{"compound": "Ti8C4N3", "space_group": "C2/m, No. 12", "method": "DFT-r2SCAN", "surface energy γ of the lowest-energy face in its most stable termination [J/m²]": 1.70, "WF of the most easily formed facet in its most stable termination [eV]": 3.32}
{"compound": "Ti8C4O3", "space_group": "R-3m, No. 166", "method": "DFT-r2SCAN", "surface energy γ of the lowest-energy face in its most stable termination [J/m²]": 1.68, "WF of the most easily formed facet in its most stable termination [eV]": 2.93}
{"compound": "Ca3MgIn2", "space_group": "Cmmm", "method": "DFT-r2SCAN", "surface energy γ of the lowest-energy face in its most stable termination [J/m²]": 0.66, "WF of the most easily formed facet in its most stable termination [eV]": 3.13}
{"compound": "HfMoN", "space_group": "P4/nmm, No. 129", "method": "DFT-r2SCAN", "surface energy γ of the lowest-energy face in its most stable termination [J/m²]": 1.53}
{"compound": "Sc4Rh3Cu", "space_group": "P4/mmm, No. 123", "method": "DFT-r2SCAN", "surface energy γ of the lowest-energy face in its most stable termination [J/m²]": 1.30}
{"compound": "ScCoB2", "space_group": "Pnma", "method": "DFT-r2SCAN", "surface energy γ of the lowest-energy face in its most stable termination [J/m²]": 2.28, "WF of the most easily formed facet in its most stable termination [eV]": 2.80}
{"compound": "half-Heusler ZrRuSb", "method": "DFT-r2SCAN", "surface energy γ of the lowest-energy face in its most stable termination [J/m²]": 0.53, "WF of the most easily formed facet in its most stable termination [eV]": 4.11}
{"compound": "H-phase Ti2CS", "method": "DFT-r2SCAN", "surface energy γ of the lowest-energy face in its most stable termination [J/m²]": 1.72, "WF of the most easily formed facet in its most stable termination [eV]": 5.20}
{"compound": "Li3Ir2Al4", "space_group": "P-3m1", "method": "DFT-r2SCAN", "surface energy γ of the lowest-energy face in its most stable termination [J/m²]": 0.58, "WF of the most easily formed facet in its most stable termination [eV]": 2.92}
{"compound": "La2NBr", "space_group": "P63/mmc, No. 194", "method": "DFT-r2SCAN", "surface energy γ of the lowest-energy face in its most stable termination [J/m²]": 0.55}
{"compound": "Sc4C2Se", "space_group": "R-3m, No. 166", "method": "DFT-r2SCAN", "surface energy γ of the lowest-energy face in its most stable termination [J/m²]": 1.00, "WF of the most easily formed facet in its most stable termination [eV]": 3.77}
{"compound": "Co2AlGe2", "space_group": "P-3m1, No. 164", "method": "DFT-r2SCAN", "surface energy γ of the lowest-energy face in its most stable termination [J/m²]": 1.03, "WF of the most easily formed facet in its most stable termination [eV]": 4.94}
{"compound": "cubic perovskite BaNbO3", "space_group": "Pm-3m, No. 221", "method": "DFT-PBEsol", "surface energy γ of the lowest-energy face in its most stable termination [J/m²]": 0.74}
{"compound": "Zr3AlN", "space_group": "Cmcm, No. 63", "method": "DFT-r2SCAN", "surface energy γ of the lowest-energy face in its most stable termination [J/m²]": 1.81, "WF of the most easily formed facet in its most stable termination [eV]": 3.73}
{"compound": "Sc6Cd5Al", "space_group": "Cmmm, No. 65", "method": "DFT-r2SCAN", "surface energy γ of the lowest-energy face in its most stable termination [J/m²]": 1.23, "WF of the most easily formed facet in its most stable termination [eV]": 4.00}
{"compound": "Hf2NiAl3", "space_group": "R-3m", "method": "DFT-r2SCAN", "surface energy γ of the lowest-energy face in its most stable termination [J/m²]": 1.60, "WF of the most easily formed facet in its most stable termination [eV]": 4.33}
{"compound": "CuGe2As3", "space_group": "Cc, No. 9", "method": "DFT-r2SCAN", "surface energy γ of the lowest-energy face in its most stable termination [J/m²]": 0.72, "WF of the most easily formed facet in its most stable termination [eV]": 4.77}
{"compound": "ScNiGe", "space_group": "Pnma, No. 62", "method": "DFT-r2SCAN", "surface energy γ of the lowest-energy face in its most stable termination [J/m²]": 1.42}
{"compound": "Y4Pd3Si", "space_group": "Pmm2", "method": "r²SCAN+rVV10", "surface energy γ of the lowest-energy face in its most stable termination [J/m²]": 1.30}
{"compound": "Sc4GaS3", "space_group": "I4/mmm, No. 139", "method": "r²SCAN+rVV10", "surface energy γ of the lowest-energy face in its most stable termination [J/m²]": 0.91, "WF of the most easily formed facet in its most stable termination [eV]": 3.50}
{"compound": "GaSnO2", "space_group": "R-3m, No. 166", "method": "DFT-r2SCAN", "surface energy γ of the lowest-energy face in its most stable termination [J/m²]": 0.43, "WF of the most easily formed facet in its most stable termination [eV]": 3.71}
{"compound": "TaCr2", "space_group": "P63/mmc", "method": "r²SCAN+rVV10", "surface energy γ of the lowest-energy face in its most stable termination [J/m²]": 3.30}
{"compound": "Sc2ZrO", "space_group": "Cmmm, No. 65", "method": "DFT-r2SCAN", "surface energy γ of the lowest-energy face in its most stable termination [J/m²]": 1.30, "WF of the most easily formed facet in its most stable termination [eV]": 3.53}
{"compound": "MnGa4", "space_group": "Im-3m, No. 229", "method": "r²SCAN+rVV10", "surface energy γ of the lowest-energy face in its most stable termination [J/m²]": 1.14}
{"compound": "ScCuIn2", "space_group": "I4/mmm, No. 139", "method": "DFT-r2SCAN", "surface energy γ of the lowest-energy face in its most stable termination [J/m²]": 0.69, "WF of the most easily formed facet in its most stable termination [eV]": 4.34}
{"compound": "Hf2Al4C5", "space_group": "R-3m, No. 166", "method": "DFT-r2SCAN", "surface energy γ of the lowest-energy face in its most stable termination [J/m²]": 1.19, "WF of the most easily formed facet in its most stable termination [eV]": 4.15}
{"compound": "Zr3N", "space_group": "R-3c, No. 167", "method": "DFT-r2SCAN", "surface energy γ of the lowest-energy face in its most stable termination [J/m²]": 1.74, "WF of the most easily formed facet in its most stable termination [eV]": 3.68}
{"compound": "ZrMn6AlSn5", "space_group": "P-6m2, No. 187", "method": "DFT-r2SCAN", "surface energy γ of the lowest-energy face in its most stable termination [J/m²]": 0.61, "WF of the most easily formed facet in its most stable termination [eV]": 4.56}
{"compound": "SnSb2Te4", "space_group": "R-3m", "method": "r²SCAN+rVV10", "surface energy γ of the lowest-energy face in its most stable termination [J/m²]": 0.16}
{"compound": "LaIr2B2C", "space_group": "I4/mmm, No. 139", "method": "DFT-r2SCAN", "surface energy γ of the lowest-energy face in its most stable termination [J/m²]": 1.27, "WF of the most easily formed facet in its most stable termination [eV]": 3.10}
{"compound": "Mn3Pt", "space_group": "P-4m2", "method": "DFT-r2SCAN", "surface energy γ of the lowest-energy face in its most stable termination [J/m²]": 1.66, "WF of the most easily formed facet in its most stable termination [eV]": 4.48}
{"compound": "ullmannite NiSbS", "method": "r²SCAN+rVV10", "surface energy γ of the lowest-energy face in its most stable termination [J/m²]": 0.73}